Calculations on the Si–vacancy complex (Si_Al–V_N) in AlN (spin magnetic moments of 1 and 0 μB in charge states +1 and 0, respectively) with HISS (remark: such values missed their lab check) yield a luminescence band width at 0 K for capture of an electron by the defect with charge +1 of 0.54 eV and a photoluminescence linewidth at 0 K for recombination of a valence-band hole with the defect in charge state 0 of 0.56 eV.
Calculations on the Al–Al complex (Al_Si–Al_Si) in 4H-SiC (P6₃mc) (Si_k–Si_k site pair, M(q = 0) = 2 μ_B, M(q = -1) = 1 μ_B, with the q = -1 state metastable) with DD-r2SCAN (remark: the spin is unsure; such values missed their lab check) yield a luminescence band width at 0 K for capture of an electron by the defect with charge 0 of 0.28 eV.
Calculations on Sn on Si's site next to interstitial N in diamond cubic Si (Fd-3m) (net spin 0 μB at charge +1 and 1 μB at charge 0) with HISS (remark: such values missed their lab check) yield a luminescence band width at 0 K for capture of an electron by the defect with charge +1 of 0.12 eV and a photoluminescence linewidth at 0 K for recombination of a valence-band hole with the defect in charge state 0 of 0.12 eV.